Crystal, Space group, Case, Theory, Remark, Result
Cr3Pd2, #139, "(110) face, 7.8 Å film", r2SCAN, -, DOS near EF (about ±0.2 eV) 0.883 states/eV per atom
FeWO4Cl, #129, "V_W^{×}, 28-atom cell", r2SCAN+rVV10, not the ground state, average outward displacement of the defect's nearest neighbors 0.363 angstrom; maximum host-atom displacement 0.364 angstrom